First-principles data

formula  space group  case  lab value  theory  remark  result
LiH  R3m  -1.5% equibiaxial strain in (0001)  unstrained LiH (rock-salt, Fm-3m): density = 0.77 g/cm³  r2SCAN meta-GGA  -  unit cell dimension a 2.746 angstrom; unit-cell edge length c 14.58 angstrom; ρ_calc 0.832 g cm⁻³; ⟨d_NN⟩ 1.977 angstrom; shortest Li–neighbor distance in the first coordination shell 1.968 angstrom; longest center-to-vertex distance in the Li coordination polyhedron 2.051 angstrom
BaCdOSe  P63mc  +1.5% equibiaxial strain in (0001)  -  DD-PBE0  -  calculated minimum direct band gap 2.849 eV
MgPb2SnTe4  C2/m  at 3 GPa  -  r2SCAN meta-GGA  without LO-TO splitting  maximum zone-center phonon frequency (no LO-TO splitting) 193 cm-1
AgZn2InSe4  I-42m  -4.5% biaxial strain in the (001) plane  -  AM05  -  volume 25 Å³/atom